Simulation summary

With HSE06, we obtain for Mg on Si's site next to N on C's site in 4H-SiC (P63mc) (4H polytype, charge +1, spin 1, on the hexagonal site of C and the quasi-cubic site of Si, about Cs symmetry, nucleus: C with 3 Si at 1.85 to 1.87 Å and 1 Mg at 2.13 Å, with the most spin, mean of 2 alike) a ¹³C hyperfine A-tensor eigenvalue closest to zero of -2.10 MHz, a ¹³C hyperfine tensor eigenvalue with the second-largest absolute value of -3.21 MHz, a ¹³C hyperfine principal value A<sub>zz</sub> (largest in magnitude) of 60.9 MHz and a core polarisation term of the ¹³C isotropic HFCC of -24.9 MHz.